Simulation summary

LAK on r²SCAN geometries gives an O atom (bonded to 3 In at 2.07 to 2.17 Å) in amorphous InGaZnO4 (defect-free, quenched sample 8) (remark: such values missed their lab check; a learned potential made the glass) a quadrupole coupling C_Q of ¹⁷O of 2.78 MHz.